Calculated properties

Crystal  Space group  System  Theory  Electronic density of states at the Fermi level N(E_F) [states/eV per atom]
B2 MgSc(110) slab  Pm-3m  10.1 Å thin film  LDA  1.680
Ti2NiSn  Ama2  (100) surface, 4.6 Å film  r2SCAN  1.395